First-principles data

PBEsol on HSE06 geometries predicts that the C-vacancy pair (C_N–V_N) in beta-silicon nitride (charge +1, spin 1/2, on the N site with 3 Si at a mean 1.74 Å and the N site with 3 Si at a mean 1.74 Å, about C1 symmetry, nucleus: Si with 3 N at 1.73 to 1.75 Å and 1 C at 1.82 Å, 1.82 Å from the atom with the most spin) (remark: this charge is never the stable one; the isotropic part lacks core polarization) has a Fermi-contact hyperfine coupling a for silicon-29 of 26.9 MHz and an axial component b of the ²⁹Si hyperfine tensor (A∥ = a + 2b) of -0.94 MHz.